DFT results

According to r²SCAN ΔSCF on r²SCAN+rVV10 geometries, a C atom (in C6H14NSi; bonded to H, N and 2 C; one of 2 alike) of reacted SiH3(NiPr2) (split into C6H14NSi (on Pd) and 3 × H (on Pd)) on clean (111) surface of palladium (coverage = 0.95/nm2) (remark: not checked against measurements; other products may be lower) has an initial-state part of the C 1s shift (relative to C bonded to H, N and 2 C in gaseous SiH3(NiPr2), after adding the adsorbate-free surface's work function) of 1.31 eV.
At the r²SCAN ΔSCF on r²SCAN+rVV10 geometries level, a C atom (in C8H17FeN2; bonded to 3 H and C; C-C 1.50 Å) of the adsorbed product of the step O-H* + Fe(iPr-amd)2 → O-Fe(iPr-amd)* + HiPr-amd (iPr-amd = N,N'-diisopropylacetamidinato) on α-cristobalite SiO2 (101) with silanol number α_OH = 4.9 nm⁻² (single silanols) (coverage = 0.61/nm2) (remark: not checked against measurements; the product may have lower forms) shows an initial-state part of BE(C 1s) − BE(1s of C bonded to 4 H in CH4 gas) of 1.38 eV.
At the r²SCAN ΔSCF on r²SCAN+rVV10 geometries level, a C atom (bonded to H, 2 C and Ru; one of 5 alike) of intact adsorbed RuCpEt(CO)2 on clean (111) surface of copper (coverage = 1.14/nm2) (remark: not checked against measurements) shows an initial-state part of the C 1s shift (relative to C bonded to H, 2 C and Ru in gaseous RuCpEt(CO)2, after adding the adsorbate-free surface's work function) of 1.28 eV.
According to r²SCAN ΔSCF on r²SCAN+rVV10 geometries, a C atom (in CHF; bonded to H and F, and to N of the surface) of reacted CHF3 (split into CHF (on N) and 2 × F (on Si)) on beta-Si3N4 (0001) (clean surface) (coverage = 0.67/nm2) (remark: not checked against measurements; the surface is metastable, as it has a lower form; other products may be lower) has an initial-state contribution to the C 1s core-level shift relative to C bonded to H and 3 F in gaseous CHF3 of -1.28 eV.